First-principles data

Task: estimate the HSE06 on r2SCAN geometries result for an O atom (bonded to 1 In, 1 Ga and 1 Zn; 3.28 Å from the defect) at interstitial H (charge +1; as a hydroxyl; nearest metals In at 2.8 Å, In at 2.8 Å, Ga at 2.8 Å, In at 2.9 Å and Ga at 2.9 Å) in a-InGaZnO4 at a low density of 4.75 g/cm³ (remark: such values missed their lab check; a learned potential made the glass).
Answer: nuclear quadrupole coupling constant C_Q of ¹⁷O 3.97 MHz